## amorphous hydrogenated silicon carbide (a-SiC:H) containing 42 at.% hydrogen (Si₄₀C₄₄H₆₀ model), reaction Si-H + H2 → Si-H + H2 of one molecule with one Si-H bond, single 1.48 Å bond chosen as typical, d(Si–H) = 1.48 Å and d(Si–C) = 1.84, 1.88, 1.95 Å at the attacked Si, leaving H coordinated to 1 Si
r²SCAN+rVV10 results
remark: not checked against measurements; the glass is a bond-switching model
relative energy ΔE of the reactant complex (free gas + empty glass = 0): 0.09 eV

## amorphous SiBCN containing 8 atomic percent hydrogen (modeled as Si₂₈B₂₄N₅₄C₈H₁₀), reaction B-C + H2 → B-H + H-C of one molecule with one B-C bond, at one 1.42 Å bond picked for a low product, with the attacked B bonded to 1 N and 1 C, and the leaving C to 1 B and 2 Si at angles of 117° and 125° to the bond
r²SCAN+rVV10 results
remark: not checked against measurements; the glass is a bond-switching model; this glass's gap and easiest reactions may be those of defects
relative energy ΔE of the reactant complex (free gas + empty glass = 0): -0.19 eV

## organosilicate glass (SiCOH) with two methyl groups to three Si (modelled as Si27C18O45H54), reaction Si-CH3 + H2O → Si-OH + CH4 of one molecule with one Si-CH3 bond, at one 1.83 Å bond picked for a low transition state, with the attacked Si bonded to 3 O and 1 C, and the leaving C to 3 H and 1 Si at angles of 110°, 111° and 113° to the bond
r²SCAN+rVV10 results
remark: not checked against measurements; the glass is a bond-switching model
relative energy ΔE of the reactant complex (free gas + empty glass = 0): -0.44 eV

## amorphous SiN:H network in which H makes up 20% of the atoms (Si₄₄N₆₂H₂₆ cell), reaction Si-N + H2 → Si-H + H-N of one molecule with one Si-N bond, single 1.75 Å bond picked for low TS energy, attacked Si 4-fold coordinated by N, leaving N 3-fold coordinated by Si with its other bonds at 116° and 133° to this one
rev-vdW-DF2 on r²SCAN+rVV10 geometries results
remark: not checked against measurements; the glass is a bond-switching model
relative energy ΔE of the reactant complex (free gas + empty glass = 0): 0.09 eV

## amorphous Al2O3, reaction Al-O + CH3OH → Al-OCH3 + H-O of one molecule with one Al-O bond, at one 2.08 Å bond picked for a low transition state, with the attacked Al bonded to 5 O, and the leaving O to 3 Al at angles of 88° and 125° to the bond
PBE0-D3(BJ) on r²SCAN+rVV10 geometries results
remark: not checked against measurements; a learned potential made the glass; other bonds change too; the search is unsure in glasses with a metal
relative energy ΔE of the reactant complex (free gas + empty glass = 0): 0.98 eV

## B- and P-doped silica glass with B:P:Si = 3:2:14 (simulated as Si₂₈B₆P₄O₇₅), reaction Si-O + H2O → Si-OH + H-O of one molecule with one Si-O bond, one typical bond, r = 1.61 Å, θ(Si–O–Si) = 144°, nearest neighbors of attacked Si: 4 O, of leaving O: 2 Si
r²SCAN on r²SCAN+rVV10 geometries results
remark: not checked against measurements; the glass is a bond-switching model; other bonds change too
relative energy ΔE of the reactant complex (free gas + empty glass = 0): -0.61 eV

## Si₃₂P₄O₇₄ model of phosphosilicate glass with one phosphorus atom per eight silicon atoms, reaction P=O + NH3 → P(NH2)-OH of one molecule with one P=O bond, for one 1.45 Å P=O bond chosen for a low-energy transition state, attacked P bonded to 4 O, double-bonded O to 1 P
PBE0-D3(BJ) on r²SCAN+rVV10 geometries results
remark: not checked against measurements; the glass is a bond-switching model; other bonds change too
relative energy ΔE of the reactant complex (free gas + empty glass = 0): -0.51 eV

## hydrogenated amorphous silicon carbonitride (SiCN:H) with 21% H (modelled as Si46N32C26H28), reaction Si-C + NH3 → Si-NH2 + H-C of one molecule with one Si-C bond, at one 1.91 Å bond picked as typical, with the attacked Si bonded to 2 N and 2 C, and the leaving C to 4 Si at angles of 98°, 118° and 137° to the bond
rev-vdW-DF2 on r²SCAN+rVV10 geometries results
remark: not checked against measurements; the glass is a bond-switching model; this glass's gap and easiest reactions may be those of defects
relative energy ΔE of the reactant complex (free gas + empty glass = 0): -0.47 eV